Within r2SCAN, Co2FeAl (Fm-3m) is found to have an ε′(633 nm) of 23 and an imaginary part of the dielectric function at 633 nm of 40. Within r2SCAN, tetragonal Au5MgCa4 (No. 123) is found to have an ε′(633 nm) of -6.5 and an imaginary part of the dielectric function at 633 nm of 10. hexagonal InZnTi4C2 (No. 187) was studied in r2SCAN, where its ε′(633 nm) equals 7.1 and its imaginary part of the dielectric function at 633 nm equals 15. cubic CdNaCs2F6 (No. 225) was studied in r2SCAN, where its ε′(633 nm) equals 3.7 and its imaginary part of the dielectric function at 633 nm equals 5.4. monoclinic Al3Tb2Si2 (No. 12) was studied in r2SCAN, where its ε′(633 nm) equals 5.0 and its imaginary part of the dielectric function at 633 nm equals 28. Within r2SCAN, rhombohedral Au8Ag3Sr (No. 160) is found to have an ε′(633 nm) of -11 and an imaginary part of the dielectric function at 633 nm of 10. Within r2SCAN, orthorhombic In3Y7N2 (No. 65) is found to have an ε′(633 nm) of 4.2 and an imaginary part of the dielectric function at 633 nm of 22. monoclinic Zn2Ag3 (No. 15) was studied in r2SCAN, where its ε′(633 nm) equals -18 and its imaginary part of the dielectric function at 633 nm equals 8.4. Within r2SCAN, monoclinic Ga2Zn2AgCu2 (No. 12) is found to have an ε′(633 nm) of -18 and an imaginary part of the dielectric function at 633 nm of 17. tetragonal In2NbTi (No. 123) was studied in r2SCAN, where its ε′(633 nm) equals 1.1 and its imaginary part of the dielectric function at 633 nm equals 17. TiAl3-type Pt3V was studied in r2SCAN, where its ε′(633 nm) equals 1.6 and its imaginary part of the dielectric function at 633 nm equals 34. Within r2SCAN, tetragonal In8AuLa2 (No. 123) is found to have an ε′(633 nm) of -16 and an imaginary part of the dielectric function at 633 nm of 25.